First-principles data

formula & symmetry & system & theory & result \\
\hline
Ba$_3$Mg$_2$In$_7$ & C2/m, monoclinic & neutral Mg-site vacancy ($\mathrm{V_{Mg}}$), 36 atoms/cell & HSE06 hybrid DFT & electronic density of states near the Fermi level (within about 0.4 eV) 0.409 states/eV per atom \\
Mg2RuCoSb2 & C2/c & - & SOGGA & electronic density of states near the Fermi level (within about 0.4 eV) 0.588 states/eV per atom; near-E$_F$ spin polarization -0.78 %; largest local magnetic moment (spin contribution) 0.475 Bohr magnetons \\
Cr$_3$MnGa$_2$ & P4mm, tetragonal & - & GGA-PBEsol & electronic density of states near the Fermi level (within about 0.4 eV) 0.792 states/eV per atom \\
Ir$_3$RhSi$_4$ & Pm, monoclinic & neutral Si-site vacancy ($\mathrm{V_{Si}}$) (site 3 of 4), 32 atoms/cell & GGA-PBEsol & electronic density of states near the Fermi level (within about 0.4 eV) 0.442 states/eV per atom \\